Simulation summary

Within r2SCAN+rVV10, one CH4 molecule in organosilicate glass (SiCOH) with CH3/Si = 2/3 (Si₂₇C₁₈O₄₅H₅₄ model) (energetically preferred site in one glass model, centered 2.68 Å from the nearest atom of the unperturbed network, closest approach H–H at 2.36 Å) (remark: not checked against measurements; the glass is a bond-switching model) is found to have an E(host + dissolved gas) − E(host) − E(free gas) of -0.26 eV and a ZPE correction to E_sol of 0.05 eV.
Within binary-encounter-Bethe (BEB) theory on Hartree-Fock orbitals with an ωB97M-V threshold, gaseous SeO2Cl (name: chlorodioxoselenium) (remark: not checked against measurements; its ionization threshold is unsure) is found to have a peak value of the total electron ionisation cross-section Q_ion of 8.19 Å² and an electron energy at the ionization cross section maximum of 86 eV.
Within rev-vdW-DF2, CH₃CHCH(ads) on Mo(111) is found to have a shortest interfacial C–Mo bond, adsorbate C to surface Mo of 2.15 Å, a shortest interfacial H–Mo bond, adsorbate H to surface Mo of 2.12 Å, a maximum C-H bond length within the adsorbate of 1.15 Å and a r_max(C–C), adsorbate-internal bonds of 1.52 Å.
The band of the Si-H stretch of SiH bonded to three Si (one mode per cell) at the reacting site after the step GeH4(g) → GeH3* + H* (at neighbouring atoms of two dimers in one row (bare Si and bare Ge)) on clean 2×1-reconstructed Si(001) surface (slab model with a cell area of 2.4 nm²) was studied in r2SCAN+rVV10 (remark: the product may have lower forms), where its harmonic frequency ω equals 2147 cm-1, its Morse estimate of the anharmonic vibrational wave number equals 2065 cm-1 and its harmonic band position after H → D exchange equals 1543 cm-1.